The band of the antisymmetric Si-O stretch of O bonded to Mg and two Si (mixed with the bend of OH bonded to Si; 2 modes per cell) at the reacting site before the step Mg-O-H* + Hf(NMe2)4 → Mg-O-Hf(NMe2)3* + HNMe2 (earlier: MgCp2 binds at O-H and loses Cp as CpH, then H2O replaces the grafted group's Cp with OH, releasing CpH) on OH-terminated α-cristobalite SiO₂(101) with 4.9 single Si-OH groups per nm² (1.6 nm² per periodic cell) was studied in r²SCAN+rVV10 (remark: such values missed their lab check in r2SCAN+rVV10; other bonds also changed, which the equation doesn't show), where its harmonic wavenumber (intensity-weighted mean) equals 979 cm-1 and its harmonic wavenumber with D in place of H equals 923 cm-1.